interstitial O in a bcc Mo Σ27 (1 -4 1)/(-11 -4 5) asymmetric GB with 35.4° misorientation (stability rank 18 (of 87 sites, from the most stable down) by ML interatomic potential, 0.79 solute atoms per nm² of area) was studied in r2SCAN (remark: not checked against measurements; the solute changed the boundary's structure), where its segregation energy, E_seg = E(segregated) − E(most stable site in bulk Mo) equals -2.17 eV.